First-principles data

r²SCAN+rVV10 predicts that KHg2Cl5 in Cmcm has an average K Bader charge of 0.87 e, an average Hg Bader charge of 0.94 e and an average Cl Bader charge of -0.55 e. r²SCAN+U gives Ra2CoF6 in I4/mmm an average Ra Bader charge of 1.76 e, an average Co Bader charge of 1.52 e and an average F Bader charge of -0.84 e. r2SCAN gives ZrCuAl in Imma an average Zr Bader charge of 1.13 e, an average Cu Bader charge of -1.32 e and an average Al Bader charge of 0.19 e. r2SCAN gives Cu2AsO5 in Cmcm an average Cu Bader charge of 1.36 e, an average As Bader charge of 2.81 e and an average O Bader charge of -1.11 e. r2SCAN gives NbRhIr4 in Cmmm an average Nb Bader charge of 1.64 e, an average Rh Bader charge of -0.26 e and an average Ir Bader charge of -0.35 e. r²SCAN+U predicts that SrCaNp2O8 in C2/m has an average Sr Bader charge of 1.64 e, an average Ca Bader charge of 1.63 e, an average Np Bader charge of 2.85 e and an average O Bader charge of -1.12 e. r2SCAN gives NbPtAuZn in P4mm an average Nb Bader charge of 1.14 e, an average Pt Bader charge of -0.94 e, an average Au Bader charge of -0.75 e and an average Zn Bader charge of 0.55 e. r2SCAN predicts that Y2Ni15Ru2 in R-3m has an average Y Bader charge of 1.76 e, an average Ni Bader charge of -0.21 e and an average Ru Bader charge of -0.16 e.